Computed values

| compound | space group | theory | result |
|---|---|---|---|
| 1T-germanium disulphide | P-3m1 | r²SCAN+D4 | electron effective mass 0.41 m_e |
| O9PrTa3 | Cmmm | DFT (r2SCAN) | density 7.58 g/cm³; energy above competing phases 14 meV/atom |
| Ga12PtY4 | Im-3m | DFT (r2SCAN) | volume 18.5 Å³/atom |
| Cl3IrLaY2 | P2_1/m | r²SCAN+rVV10 | formation energy -1.87 eV/atom |